crystal  space group  theory  result
cubic Ba$_4$Ag  Pm$\bar{3}$m  r2SCAN meta-GGA  plasma frequency 1.97 eV; rms Fermi velocity 3.62 ×10⁵ m/s; resistivity times mean free path 47.9 ×10⁻¹⁶ Ω m²
tetragonal Pd$_6$InBi  P4/mmm  r2SCAN meta-GGA  plasma frequency 2.56 eV; rms Fermi velocity 5.36 ×10⁵ m/s; resistivity times mean free path 43.4 ×10⁻¹⁶ Ω m²; lowest plasma frequency 2.46 eV; highest plasma frequency 2.60 eV; resistivity times mean free path along best axis 42.0 ×10⁻¹⁶ Ω m²